DFT results

When a freestanding 1.84 nm thick membrane with (100) surface orientation, made of CoAl in Pm-3m (13 atomic layers, both faces Al-terminated) is calculated with r2SCAN on rescaled PBEsol geometries (remark: not checked against measurements), the excess energy over the bulk crystal (0 K, surplus atoms referred to Al metal) is 0.100 eV/atom and the excess energy per nominal surface area (0 K, surplus atoms referred to Al metal) is 1.30 J/m². When a freestanding 2.34 nm thick membrane with (001) surface orientation, made of TiSi2 in Fddd (with a the shortest axis and c the longest, 11 atomic layers) is calculated with RPBE on rescaled r2SCAN geometries (remark: not checked against measurements), the excess energy over the bulk crystal (0 K) is 0.133 eV/atom and the excess energy per nominal surface area (0 K) is 1.75 J/m². We ran RPBE on rescaled r2SCAN geometries on a free-standing wire, 0.82 nm across and running along [100], of RhAl in Pm-3m (12 atoms per repeat, as Al6Rh6) (remark: not checked against measurements) and found that its excess energy over the bulk crystal (0 K) is 0.802 eV/atom and its excess energy per nominal surface area (0 K) is 1.95 J/m². We ran PBEsol on rescaled r2SCAN geometries on a freestanding 0.7 nm thick membrane with (110) surface orientation, made of TiAl in P4/mmm (indices of the four-atom cell, 5 atomic layers, both faces Al-terminated) (remark: not checked against measurements) and found that its excess energy over the bulk crystal (0 K, surplus atoms referred to Al metal) is 0.405 eV/atom and its excess energy per nominal surface area (0 K, surplus atoms referred to Al metal) is 1.44 J/m². When a free-standing 1.83 nm thick (111) film of TiN in Fm-3m (15 atomic layers, both faces Ti-terminated) is calculated with PBEsol on rescaled r2SCAN geometries (remark: not checked against measurements), the excess energy over the bulk crystal (0 K, surplus atoms referred to Ti metal) is 0.116 eV/atom and the excess energy per nominal surface area (0 K, surplus atoms referred to Ti metal) is 1.81 J/m². We ran RPBE on rescaled r2SCAN geometries on a freestanding 0.8 nm thick membrane with (100) surface orientation, made of CuAl2 in I4/mcm (8 atomic layers, both faces Al-terminated and cut 1.09 Å above the next Al layer) (remark: not checked against measurements) and found that its excess energy over the bulk crystal (0 K, surplus atoms referred to Al metal) is 0.232 eV/atom and its excess energy per nominal surface area (0 K, surplus atoms referred to Al metal) is 0.99 J/m². We ran r2SCAN meta-GGA on a freestanding 0.43 nm thick membrane with (111) surface orientation, made of IrAl in Pm-3m (5 atomic layers, both faces Al-terminated) (remark: not checked against measurements) and found that its excess energy over the bulk crystal (0 K, surplus atoms referred to Al metal) is 0.668 eV/atom and its excess energy per nominal surface area (0 K, surplus atoms referred to Al metal) is 1.72 J/m². When a free-standing wire, 0.8 nm across and running along [110], of W in Im-3m (14 atoms per repeat) is calculated with r2SCAN meta-GGA (remark: not checked against measurements; magnetic here, unlike the bulk, perhaps spuriously), the excess energy over the bulk crystal (0 K) is 1.966 eV/atom and the excess energy per nominal surface area (0 K) is 3.93 J/m². When a freestanding 1.11 nm thick membrane with (0001) surface orientation, made of MoP in P-6m2 (7 atomic layers, both faces Mo-terminated) is calculated with RPBE on rescaled r2SCAN geometries (remark: not checked against measurements), the excess energy over the bulk crystal (0 K, surplus atoms referred to Mo metal) is 0.484 eV/atom and the excess energy per nominal surface area (0 K, surplus atoms referred to Mo metal) is 2.96 J/m². We ran PBEsol on rescaled r2SCAN geometries on a free-standing wire, 0.45 nm across and running along [001], of Ru2Si in Pnma (9 atoms per repeat, as Ru6Si3) (remark: not checked against measurements; partly reconstructed from the ideal cut) and found that its excess energy over the bulk crystal (0 K) is 2.084 eV/atom and its excess energy per nominal surface area (0 K) is 2.90 J/m². We ran r2SCAN meta-GGA on a free-standing wire, 0.46 nm across and running along [110], of PtAl in P213 (8 atoms per repeat, as Al4Pt4) (remark: not checked against measurements; partly reconstructed from the ideal cut) and found that its excess energy over the bulk crystal (0 K) is 1.588 eV/atom and its excess energy per nominal surface area (0 K) is 2.03 J/m². When a free-standing wire, 0.44 nm across and running along [110], of Rh in Fm-3m (3 atoms per repeat) is calculated with r2SCAN meta-GGA (remark: not checked against measurements; the relaxation wasn't fully converged; magnetic here, unlike the bulk, perhaps spuriously), the excess energy over the bulk crystal (0 K) is 2.111 eV/atom and the excess energy per nominal surface area (0 K) is 2.72 J/m². We ran RPBE on rescaled r2SCAN geometries on a freestanding 0.23 nm thick membrane with (10-10) surface orientation, made of Ru in P63/mmc (2 atomic layers, both faces Ru-terminated and cut 0.78 Å above the next layer) (remark: not checked against measurements; the relaxation wasn't fully converged) and found that its excess energy over the bulk crystal (0 K) is 1.935 eV/atom and its excess energy per nominal surface area (0 K) is 2.63 J/m². When a freestanding 0.67 nm thick membrane with (111) surface orientation, made of Ta in Im-3m (7 atomic layers) is calculated with RPBE on rescaled r2SCAN geometries (remark: not checked against measurements), the excess energy over the bulk crystal (0 K) is 0.906 eV/atom and the excess energy per nominal surface area (0 K) is 2.63 J/m². When a free-standing wire, 0.59 nm across and running along [100], of RhSi in P213 (10 atoms per repeat, as Rh5Si5) is calculated with PBEsol on rescaled r2SCAN geometries (remark: not checked against measurements; partly reconstructed from the ideal cut), the excess energy over the bulk crystal (0 K) is 1.027 eV/atom and the excess energy per nominal surface area (0 K) is 1.90 J/m². When a free-standing 0.48 nm diameter [100] nanowire of Co in Fm-3m (6 atoms per repeat) is calculated with r2SCAN on rescaled PBEsol geometries (remark: not checked against measurements), the excess energy over the bulk crystal (0 K) is 1.596 eV/atom and the excess energy per nominal surface area (0 K) is 2.86 J/m². When a freestanding 1.3 nm thick membrane with (110) surface orientation, made of Al3Sc in Pm-3m (9 atomic layers, both faces Al-terminated) is calculated with r2SCAN meta-GGA (remark: not checked against measurements), the excess energy over the bulk crystal (0 K, surplus atoms referred to Al metal) is 0.221 eV/atom and the excess energy per nominal surface area (0 K, surplus atoms referred to Al metal) is 1.35 J/m². We ran r2SCAN meta-GGA on a free-standing wire, 1.03 nm across and running along [001], of WSi2 in I4/mmm (48 atoms per repeat, as W16Si32) (remark: not checked against measurements) and found that its excess energy over the bulk crystal (0 K) is 0.818 eV/atom and its excess energy per nominal surface area (0 K) is 2.50 J/m². We ran r2SCAN meta-GGA on a free-standing wire, 1.51 nm across and running along [110], of Ag in Fm-3m (30 atoms per repeat) (remark: not checked against measurements) and found that its excess energy over the bulk crystal (0 K) is 0.294 eV/atom and its excess energy per nominal surface area (0 K) is 1.03 J/m². We ran PBEsol on rescaled r2SCAN geometries on a free-standing wire, 0.65 nm across and running along [10-10], of WC in P-6m2 (16 atoms per repeat, as W8C8) (remark: not checked against measurements) and found that its excess energy over the bulk crystal (0 K) is 1.752 eV/atom and its excess energy per nominal surface area (0 K) is 4.40 J/m². When a free-standing wire, 0.99 nm across and running along [100], of NbP in I41md (16 atoms per repeat, as Nb8P8) is calculated with RPBE on rescaled r2SCAN geometries (remark: not checked against measurements), the excess energy over the bulk crystal (0 K) is 0.803 eV/atom and the excess energy per nominal surface area (0 K) is 1.96 J/m². When a free-standing wire, 0.42 nm across and running along [110], of CoSi in P213 (8 atoms per repeat, as Co4Si4) is calculated with RPBE on rescaled r2SCAN geometries (remark: not checked against measurements; partly reconstructed from the ideal cut), the excess energy over the bulk crystal (0 K) is 1.456 eV/atom and the excess energy per nominal surface area (0 K) is 2.23 J/m². When a freestanding 3.13 nm thick membrane with (100) surface orientation, made of RuAl in Pm-3m (21 atomic layers, both faces Al-terminated) is calculated with RPBE on rescaled r2SCAN geometries (remark: not checked against measurements), the excess energy over the bulk crystal (0 K, surplus atoms referred to Al metal) is 0.032 eV/atom and the excess energy per nominal surface area (0 K, surplus atoms referred to Al metal) is 0.59 J/m². We ran PBEsol on rescaled r2SCAN geometries on a free-standing 1.66 nm diameter [100] nanowire of NiSi2 in Fm-3m (90 atoms per repeat, as Ni30Si60) (remark: not checked against measurements) and found that its excess energy over the bulk crystal (0 K) is 0.301 eV/atom and its excess energy per nominal surface area (0 K) is 1.54 J/m². We ran r2SCAN meta-GGA on a free-standing 1.07 nm thick (100) film of Cu in Fm-3m (6 atomic layers) (remark: not checked against measurements) and found that its excess energy over the bulk crystal (0 K) is 0.227 eV/atom and its excess energy per nominal surface area (0 K) is 1.71 J/m². When a free-standing 2.99 nm thick (100) film of Al in Fm-3m (15 atomic layers) is calculated with RPBE on rescaled r2SCAN geometries (remark: not checked against measurements), the excess energy over the bulk crystal (0 K) is 0.059 eV/atom and the excess energy per nominal surface area (0 K) is 0.86 J/m². We ran PBEsol on rescaled r2SCAN geometries on a free-standing 0.81 nm diameter [2-1-10] nanowire of Os in P63/mmc (10 atoms per repeat) (remark: not checked against measurements) and found that its excess energy over the bulk crystal (0 K) is 1.779 eV/atom and its excess energy per nominal surface area (0 K) is 4.13 J/m². We ran r2SCAN meta-GGA on a free-standing wire, 1.69 nm across and running along [100], of Mo in Im-3m (45 atoms per repeat) (remark: not checked against measurements) and found that its excess energy over the bulk crystal (0 K) is 0.762 eV/atom and its excess energy per nominal surface area (0 K) is 3.29 J/m². We ran r2SCAN meta-GGA on a free-standing wire, 0.95 nm across and running along [110], of MoSi2 in I4/mmm (24 atoms per repeat, as Mo8Si16) (remark: not checked against measurements; partly reconstructed from the ideal cut; magnetic here, unlike the bulk, perhaps spuriously) and found that its excess energy over the bulk crystal (0 K) is 0.844 eV/atom and its excess energy per nominal surface area (0 K) is 2.40 J/m². When a free-standing 0.79 nm diameter [100] nanowire of Al3Ti in I4/mmm (D022 structure, 12 atoms per repeat, as Al9Ti3) is calculated with RPBE on rescaled r2SCAN geometries (remark: not checked against measurements), the excess energy over the bulk crystal (0 K) is 0.933 eV/atom and the excess energy per nominal surface area (0 K) is 1.84 J/m². We ran RPBE on rescaled r2SCAN geometries on a free-standing wire, 0.41 nm across and running along [110], of TaP in I41md (4 atoms per repeat, as Ta2P2) (remark: not checked against measurements) and found that its excess energy over the bulk crystal (0 K) is 1.731 eV/atom and its excess energy per nominal surface area (0 K) is 1.79 J/m². When a free-standing 0.49 nm thick (100) film of Ni2Si in Pnma (12 atomic layers, both faces Ni-terminated and cut 0.63 Å above the next Ni layer) is calculated with r2SCAN meta-GGA (remark: not checked against measurements), the excess energy over the bulk crystal (0 K) is 0.528 eV/atom and the excess energy per nominal surface area (0 K) is 1.96 J/m².